Simulation summary

monoclinic PdCoSb<sub>6</sub> [#12]
functional: r2SCAN+rVV10
states at the Fermi level: 0.41 per eV per atom

trigonal InYTeO<sub>6</sub> [#163]
functional: r²SCAN
electron effective mass: 0.43 electron masses

orthorhombic UTl<sub>2</sub>F<sub>6</sub> [#71]
functional: r2SCAN+U
field gradient Vzz (Tl): -3.45 ×10²¹ V/m²
field gradient's asymmetry (Tl): 0.91

monoclinic Np<sub>2</sub>UK<sub>2</sub>Te<sub>6</sub> [#12]
functional: r2SCAN+rVV10
magnetisation: 0.27 T
spin polarisation at Fermi level: 100 %